At the r2SCAN+rVV10 level, GaAl5Se6 (C2/m) shows a formation energy of -0.80 eV/atom.

When ScBO3 (R-3c) is measured, the density is 3.47 g/cm³ (calcite, X-ray). According to DFT-PBEsol, calcite-type ScBO3 (R-3c) has a density of 3.47 g/cm³ and an energy above competing phases of 20 meV/atom.